{"formula": "wurtzite zinc monosulfide", "case": "(10-10)-plane biaxial strain: +2%", "xc": "HSE06", "calculated minimum direct energy gap [eV]": 3.195, "lab value": "unstrained ZnS (2H, P63mc): band gap 3.91 eV (2 K, gap at Gamma)"}